crystal & space group & functional & conduction-band effective mass [m_e] \\
\hline
tetragonal RaCuFeCmO$_5$ & P4mm & r2SCAN+U & 1.00 \\
KPb2CrBr8 & P2/m & r2SCAN+U+rVV10 & 3.50 \\
rhombohedral CsNF$_6$ & R$\bar{3}$m & DFT-r2SCAN & 2.00 \\
Ba3PbV4O14 & P-1 & DFT-r2SCAN & 11.00 \\
C11H15N3O7 & P-1 & r2SCAN+rVV10 & 10.00 \\
Na3LiWO5 & P-1 & DFT-r2SCAN & 5.70 \\
triclinic P$_2$N$_7$H$_{12}$Cl & P$\bar{1}$ & r2SCAN+rVV10 & 0.50 \\
monoclinic Ba$_2$AcSbO$_6$ & C2/m & DFT-r2SCAN & 0.43 \\
monoclinic Na$_3$Sr$_2$RuO$_6$ & C2/m & DFT-r2SCAN & 11.00 \\
trigonal Cs$_3$BiPa$_2$O$_9$ & P$\bar{3}$m1 & DFT-r2SCAN & 5.50 \\
C5H4CuNS & C2/c & r2SCAN+rVV10 & 10.00 \\
monoclinic LiInAs$_2$O$_7$ & C2 & DFT-r2SCAN & 0.38 \\